Crystal, Space group, Functional, Result
Sr4Ca4CuCo7O24, Cm, r²SCAN+U, site moments (Cu) -0.52 μB
CoNi2Pt intermetallic, Pmm2, DFT-r2SCAN, site moments (Co) 2.12 μB; site moments (Pt) 0.37 μB
Ca2RhHfO6 (calcium rhodium hafnium oxide), P21/c, DFT-r2SCAN, site moments (Rh) 0.52 μB
NiRh4 intermetallic, Immm, DFT-r2SCAN, site moments (Ni) 0.90 μB
Tl2FePuO8 (thallium iron plutonium oxide), P-1, DFT-r2SCAN, site moments (Fe) 3.06 μB; site moments (Pu) 1.87 μB
Y12Fe6In intermetallic, Im-3, DFT-r2SCAN, site moments (Y) -0.14 μB; site moments (Fe) 2.26 μB
PbTcO4, P21/c, DFT-r2SCAN, site moments (Tc) 0.42 μB
K2LaNpTe4 (potassium lanthanum neptunium telluride), P2/m, r²SCAN+rVV10, site moments (Np) 3.85 μB
ThNp2F11 (thorium neptunium fluoride), Ibam, r²SCAN+U, site moments (Np) 3.00 μB
Ti3Ni2Pt intermetallic, P2/m, DFT-r2SCAN, site moments (Ni) 0.23 μB
MgNi2O4 (magnesium nickel oxide), I41/amd, r²SCAN+U, site moments (Ni) 0.98 μB
Rb2MnMoN4, C2, DFT-r2SCAN, site moments (Mo) 0.13 μB